DFT results

Compound & System & Theory & Remark & Centroid of the O K-edge absorption (over 528 to 548 eV, with 1 eV broadening, calibrated to ZnO's measured peak, mean over the 3 sites where it's bonded to 3 In) [eV] & Centroid of the O K-edge absorption (over 528 to 548 eV, with 1 eV broadening, calibrated to ZnO's measured peak, mean over the 4 sites where it's bonded to 3 In and 1 Ga) [eV] & Centroid of the O K-edge absorption (over 528 to 548 eV, with 1 eV broadening, calibrated to ZnO's measured peak, mean over the 3 sites where it's bonded to 4 In) [eV] & Centroid of the O K-edge absorption (over 528 to 548 eV, with 1 eV broadening, calibrated to ZnO's measured peak, mean over the 3 sites where it's bonded to 1 In and 2 Ga) [eV] & Centroid of the O K-edge absorption (over 528 to 548 eV, with 1 eV broadening, calibrated to ZnO's measured peak, mean over the 5 sites where it's bonded to 1 In, 1 Ga and 1 Zn) [eV] & Centroid of the O K-edge absorption (over 528 to 548 eV, with 1 eV broadening, calibrated to ZnO's measured peak, mean over the 3 sites where it's bonded to 1 In, 1 Ga and 2 Zn) [eV] \\
\hline
amorphous In-Ga-Zn-O (In:Ga:Zn = 3:2:1) & O atom (of those within 4 Å) whose 1s level changes most at an O vacancy (charge +2) & r²SCAN with half a core hole & such values missed their lab check; a learned potential made the glass; some sites aren't minima in HSE06; some sites include a lasting rearrangement of the glass & 538.27 & 538.80 & 538.41 & 538.68 & 538.88 & 538.68 \\